First-principles data

Ba4As3 (space group I-43d) was studied in DFT (r2SCAN), where its shear elastic modulus equals 14 GPa and its tensile modulus equals 36 GPa.